Calculated properties

Hg₃Zn₂SeTe₄ (Imm2, #44), (010) facet, slab thickness = 4.4 Å / HISS / calculated smallest direct gap: 2.309 eV
CuIn₂AsS₂ (I4̄m2, #119), (100) facet, slab thickness = 4.1 Å / r2SCAN+D3(BJ) / calculated smallest direct gap: 1.095 eV
BeSnSb₂ (I4̄2d, #122), (110) facet, slab thickness = 14.9 Å / GW (G₀W₀@r2SCAN) / calculated smallest direct gap: 0.943 eV
Li3YAs2 (P-3m1) / HSE06 hybrid DFT / calculated smallest direct gap: 1.779 eV / hole mass (harmonic mean over directions): 0.271 m_e
Al2NP (Pmc21), (110) surface, 15.1 Å film / HISS / calculated smallest direct gap: 2.680 eV
MgPb₂S₂Se (P3m1, #156), (112̄0) facet, slab thickness = 4.1 Å / EV93 / calculated smallest direct gap: 2.735 eV
ordered In₁.₅Al₀.₅O₃ (P6̄m2, #187), (112̄0) facet, slab thickness = 3.4 Å / HSE06 hybrid DFT / calculated smallest direct gap: 3.216 eV
Mg₂HgS₃ (Fdd2, #43), (010) facet, slab thickness = 12.1 Å / DFT (PBEsol) / calculated smallest direct gap: 2.050 eV